First-principles data

Crystal; Symmetry; System; Method; Remark; Result; experiment
Ba2AlTaO6; Fm-3m; at 10 GPa; DD-PBE0; -; calculated smallest direct gap 5.577 eV; -
Na2HgSiS4; No. 121; -3% [110] uniaxial strain; HISS; -; calculated band gap 2.91 eV; -
lead ruthenium fluoride (PbRuF6); No. 148; constrained to the PbMnF6 lattice; DFT-PBEsol; -; magnetic moment 0.25 μB/atom; -
ZrPtS2Te2; No. 156; -; DFT (LDA); -; calculated band gap 0.00 eV; -
A15 W; -; under biaxial strain of -0.75% in the (001) plane; mBEEF; -; "density of states within about 0.2 eV of the Fermi level 0.295 states/eV per atom; energy relative to the unstrained cell 4.366 meV/atom; mean in-plane stress, positive in tension -5.727 GPa"; -
WCu2 intermetallic; No. 191; -; BEEF-vdW; -; calculated band gap 0.00 eV; -
Rb2ZrCl2Br4; No. 12; -; HISS; -; calculated smallest direct gap 4.552 eV; -
copper silicide (Cu2Si); No. 63; -; hybrid DFT (HSE06); -; formation energy 0.02 eV/atom; -
AlInGa4P2Sb4; No. 8; -; DFT (LDA); doubtful: it includes the strain energy of another functional's geometry; formation energy -0.12 eV/atom; -
scandium aluminum oxide (ScAlO3); No. 148; -; DD-RSH-CAM; -; calculated smallest direct gap 8.423 eV; -
LaIr3Rh2 intermetallic; No. 191; -; optB88-vdW; -; calculated band gap 0.00 eV; -
NiAs-type BaO; P63/mmc; -1% biaxial strain in the (11-20) plane; rigid-ion Morse (force field); -; lowest optical phonon at the zone centre (negative if imaginary) 86.65 cm⁻¹; -
Al2NP; No. 31; -; TASK; -; calculated smallest direct gap 1.488 eV; -
silver niobium sulfide (Ag3NbS4); No. 215; -; PET-OMat-S+D3(BJ) (machine-learned potential); without LO-TO splitting; highest zone-center phonon 379 cm-1; -
Nb2MoRu intermetallic; No. 225; -; vdW-DF-C09; -; formation energy -0.24 eV/atom; -
hafnium yttrium boride (HfYB4); No. 47; -; PET-OMAD-S (machine-learned potential); -; "shear modulus (Hill average) 179.3 GPa; Young's modulus (Hill average) 411.4 GPa; Poisson's ratio (Hill average) 0.147; longitudinal speed of sound in a polycrystal 7.348 km/s; transverse speed of sound in a polycrystal 4.725 km/s; elastic Debye temperature 700.9 K"; -
tantalum selenide (TaSe2); No. 166; +3.38% shear, axes [1-100] and [11-20]; r²SCAN+D3(BJ); -; "density of states within about 0.2 eV of the Fermi level 0.535 states/eV per atom; mean Fermi velocity 5.072 10⁵ m/s; energy relative to the unstrained cell 4.453 meV/atom; shear stress 1.850 GPa"; -
ordered Mg0.25Cd0.75Se0.75S0.25; No. 160; -; MACE-MPA-0 (machine-learned potential); -; "shear modulus (Hill average) 14.44 GPa; Young's modulus (Hill average) 38.92 GPa; highest zone-centre vibration of the computed cell 284.0 cm⁻¹; energy of mixing from MgCd3S4 and MgCd3Se4 in the P-43m structure 4.012 meV/atom; Poisson's ratio (Hill average) 0.348; longitudinal speed of sound in a polycrystal 3.667 km/s"; -
MoTiAl2 intermetallic; No. 123; -; DFT (r2SCAN); -; "density of states within about 0.2 eV of the Fermi level 0.575 states/eV per atom; mean Fermi velocity 4.113 10⁵ m/s"; -
delta-Al3Ni2; P-3m1; -2% uniaxial strain along [11-20]; DFT-PBEsol; -; volume 13.4 Å³/atom; -
IrAlCu2 intermetallic; No. 99; -; vdW-DF3-opt1; -; "density of states within about 0.2 eV of the Fermi level 0.295 states/eV per atom; mean Fermi velocity 6.293 10⁵ m/s"; -
ordered Hf0.25Zr0.25Ti0.5S2; No. 156; -2% [11-20] uniaxial strain; HSE06+D3(BJ); -; calculated smallest direct gap 1.174 eV; -
MoIn4; Im-3m; -; HISS; -; lowest optical phonon at the zone centre (negative if imaginary) 39.98 cm⁻¹; -
TaNbSi4; Cm; -; PBEsol+DMFT; -; "largest lasting moment of a d shell in the paramagnet 0.092 μB; largest instantaneous moment of a d shell 1.708 μB; mass enhancement of the quasiparticles 1.026"; -
anti-K2NiF4-type Ca4Bi2O; -; +1.5% shear, axes [100] and [001]; DFT-PBEsol; -; "energy relative to the unstrained cell 0.443 meV/atom; shear stress 0.367 GPa"; -
RhZr2 intermetallic; No. 140; -; DFT (r2SCAN); -; "lattice constant a 6.487 Å; lattice constant c 5.678 Å; density 7.933 g/cm³; mean distance to the nearest neighbour 2.799 Å; mean distance from Rh to its 10 nearest neighbours 2.807 Å"; a = 6.49, c = 5.605 Å (CuAl2 type, reacted at 1130 C)
CaAuZn2Sn intermetallic; No. 107; -; hybrid DFT (HSE06); without LO-TO splitting; highest zone-center phonon 169 cm-1; -
molybdenum oxide (MoO3); No. 173; under biaxial strain of -2.4% in the (10-10) plane; DFT (r2SCAN); -; static dielectric constant 18.0; unstrained MoO3 (Pnma): static permittivity 20 (300 K, average over directions)
magnesium aluminum selenide (MgAl2Se4); No. 82; -; hybrid DFT (HSE06); -; electron effective mass 0.24 m_e; -
V2Pd5Pt; I4/mmm; -; DFT-PBEsol; not the ground state; calculated band gap 0.00 eV; -
Pb3SeTe2; Immm; on the lattice of Ba3SeTe2; DFT-PBEsol; without LO-TO splitting; highest zone-center phonon 77 cm-1; -
HgPb2I3Cl; Cm; -; hybrid DFT (HSE06); doubtful: it relaxed to a cell whose proportions differ from the given one's by over 8%; calculated band gap 2.90 eV; -